With HSE06, we obtain for near-interface oxygen vacancy in a-HfO2/a-In3GaZn2O8 (d = 6.4 Å from interface 1 into a-In3GaZn2O8, first shell 1 Ga / 2 In / 1 Zn) (remark: one site in one model; one charge is only metastable; not converged with the cell's size; a lower structure may be missing; this method missed its lab check; includes rebonding) a vertical charge transition level above the VBM of amorphous In3GaZn2O8 (charge +1 → +2) of 1.08 eV, a Franck-Condon shift in the final state of the +1 → +2 charge transition of 2.67 eV and a ΔQ (+2/+1) of 9.2 amu^½ Å.

With HSE06, we obtain for an O vacancy near the interface of amorphous Al2O3 on amorphous In3GaZn2O8 (2.1 Å into the amorphous Al2O3 from interface 2, at a site bonded to 2 Al) (remark: one site in one model; one charge is only metastable; this method missed its lab check; includes rebonding) a vertical charge transition level above the VBM of amorphous In3GaZn2O8 (charge 0 → +1) of 0.90 eV, a Franck-Condon shift in the final state of the 0 → +1 charge transition of 1.52 eV and a ΔQ (+1/0) of 3.5 amu^½ Å.